Calculated properties

monoclinic HfO2 (P21/c), Bi on Hf's site, in its lowest form at each charge; DD-r²SCAN (remark: not checked against measurements); minimum eigenvalue of the elastic dipole tensor P(q = +1), electron chemical potential at the VBM (positive for a defect that expands the host): -0.9 eV; intermediate principal component of the defect elastic dipole in charge state +1, Fermi energy at the valence-band maximum, positive for a defect that expands the host: 4.4 eV; largest eigenvalue of the defect force-dipole tensor at charge +1, with the Fermi level at the valence band edge (positive when the defect expands the lattice): 5.8 eV